{"formula": "CaPdBN", "sg": "P4/nmm", "case": "ε_biax = +1% in the (110) plane", "xc": "HSE06", "average in-plane stress (tensile positive) [GPa]": 2.620}
{"formula": "CaOF", "sg": "C2/m", "case": "ε_biax = +3.6% in the (001) plane", "xc": "r2SCAN", "average in-plane stress (tensile positive) [GPa]": 4.708}
{"formula": "MgZn2", "sg": "C2/c", "case": "ε_biax = +0.5% in the (001) plane", "xc": "PBEsol", "remark": "doubtful", "average in-plane stress (tensile positive) [GPa]": 0.400}
{"formula": "Ba3IrO6", "sg": "C2/m", "case": "+2.4% biaxial strain in the (010) plane", "xc": "PBEsol", "average in-plane stress (tensile positive) [GPa]": 3.176}
{"formula": "RbYbSe2", "sg": "R-3m", "case": "ε_biax = +1% in the (0001) plane", "xc": "HSE06", "remark": "doubtful: two programs disagree under PBEsol", "average in-plane stress (tensile positive) [GPa]": 0.842}
{"formula": "PdNi2", "sg": "P-3m1", "case": "ε_biax = +1.5% in the (0001) plane", "xc": "PBEsol", "average in-plane stress (tensile positive) [GPa]": 5.480}
{"formula": "SiGe3N4O2", "sg": "P1", "case": "ε_biax = +1.5% in the (001) plane", "xc": "r2SCAN", "average in-plane stress (tensile positive) [GPa]": 3.577}
{"formula": "TaNb6", "sg": "I4/mmm", "case": "ε_biax = +1.6% in the (001) plane", "xc": "HSE06", "average in-plane stress (tensile positive) [GPa]": 3.431}
{"formula": "NaSbS2", "sg": "C2/m", "case": "ε_biax = -1.5% in the (001) plane", "xc": "r2SCAN", "average in-plane stress (tensile positive) [GPa]": -1.511}
{"formula": "BaCa5O6", "sg": "C2/m", "case": "+3% (001) biaxial strain, out-of-plane dimension fixed", "xc": "PBEsol", "average in-plane stress (tensile positive) [GPa]": 6.586}
{"formula": "In2BiSb", "sg": "P21/m", "case": "+0.75% biaxial strain in the (100) plane", "xc": "PBEsol", "average in-plane stress (tensile positive) [GPa]": 0.376}
{"formula": "CrIr7", "sg": "Fm-3m", "case": "ε_biax = -1.5% in the (111) plane", "xc": "LDA", "average in-plane stress (tensile positive) [GPa]": -14.54}
{"formula": "YLuN2", "sg": "P-3m1", "case": "ε_biax = -1.2% in the (0001) plane", "xc": "MS0", "average in-plane stress (tensile positive) [GPa]": -5.253}
{"formula": "BaSrGa6AlIn", "sg": "Imm2", "case": "ε_biax = +1% in the (010) plane", "xc": "r2SCAN", "average in-plane stress (tensile positive) [GPa]": 0.904}
{"formula": "Sc2FeCo3", "sg": "R-3m", "case": "+1.6% (0001) biaxial strain, out-of-plane dimension fixed", "xc": "PBEsol", "remark": "doubtful", "average in-plane stress (tensile positive) [GPa]": 4.141}
{"formula": "Na2CuSbS4", "sg": "Amm2", "case": "+3% (001) biaxial strain, out-of-plane dimension fixed", "xc": "PBEsol", "average in-plane stress (tensile positive) [GPa]": 2.081}
{"formula": "PbMgSn3Se2Te3", "sg": "Amm2", "case": "+1% biaxial strain in the (001) plane, other dimensions held", "xc": "PBEsol", "average in-plane stress (tensile positive) [GPa]": 1.307}
{"formula": "Sc2ZnSb4", "sg": "P-4m2", "case": "+1.6% biaxial strain in the (001) plane", "xc": "vdW-DF2", "average in-plane stress (tensile positive) [GPa]": 0.966}
{"formula": "HgPb3Se2Te2", "sg": "Cmmm", "case": "ε_biax = -2.4% in the (010) plane", "xc": "PBEsol", "average in-plane stress (tensile positive) [GPa]": -3.938}
{"formula": "Mo4Te7Se", "sg": "Cm", "case": "ε_biax = -3.6% in the (100) plane", "xc": "rev-vdW-DF2", "average in-plane stress (tensile positive) [GPa]": -6.456}
{"formula": "Mn2CoGe", "sg": "P4/mmm", "case": "ε_biax = +3% in the (001) plane", "xc": "PBEsol", "average in-plane stress (tensile positive) [GPa]": 7.375}
{"formula": "In6N4PAs", "sg": "P3m1", "case": "ε_biax = -1% in the (0001) plane", "xc": "r2SCAN", "average in-plane stress (tensile positive) [GPa]": -1.887}
{"formula": "Rb2K2AuBr2Cl", "sg": "P2/m", "case": "ε_biax = +3.6% in the (001) plane", "xc": "PBEsol", "average in-plane stress (tensile positive) [GPa]": 0.588}
{"formula": "Ru2CoPt4Cu", "sg": "P4/mmm", "case": "-1.5% (001) biaxial strain, out-of-plane dimension fixed", "xc": "PBEsol", "average in-plane stress (tensile positive) [GPa]": -10.11}
{"formula": "Rh5Co", "sg": "P-3m1", "case": "+1% biaxial strain in the (0001) plane, other dimensions held", "xc": "PBEsol", "average in-plane stress (tensile positive) [GPa]": 6.610}
{"formula": "MnCo7", "sg": "Fm-3m", "case": "ε_biax = -1% in the (001) plane", "xc": "PBEsol", "average in-plane stress (tensile positive) [GPa]": -3.110}
{"formula": "Ba2SiO4", "sg": "P21/m", "case": "ε_biax = -3.6% in the (100) plane", "xc": "r2SCAN", "average in-plane stress (tensile positive) [GPa]": -3.329}
{"formula": "TaRuCoGa", "sg": "F-43m", "case": "-2% biaxial strain in the (111) plane", "xc": "r2SCAN", "average in-plane stress (tensile positive) [GPa]": -9.053}
{"formula": "SrCaPt4Sb4", "sg": "P4mm", "case": "+4.5% (001) biaxial strain, out-of-plane dimension fixed", "xc": "r2SCAN", "average in-plane stress (tensile positive) [GPa]": 7.127}
{"formula": "KRuO3", "sg": "R-3", "case": "+4.5% (0001) biaxial strain, out-of-plane dimension fixed", "xc": "r2SCAN", "average in-plane stress (tensile positive) [GPa]": 12.19}